* hydroxylated α-cristobalite SiO2(101) (single silanols, 4.9 OH/nm²), O atom (in a molecule with no bond to the surface; bonded to H and C; accepting 2 H bonds from O, donating an H bond to O) of intact adsorbed BuOH, coverage 0.61 per nm²: r²SCAN ΔSCF on r²SCAN+rVV10 geometries (remark: its lab check passed, but had no case like this) O 1s BE (vs. E_vac of the adsorbate-free surface, one-point calibration to experiment) 538.77 eV, O 1s relative binding energy (substrate line set to zero) 0.80 eV, initial-state component of the O 1s binding energy shift with respect to the substrate line 0.59 eV, ΔBE_final(O 1s) vs. substrate peak 0.21 eV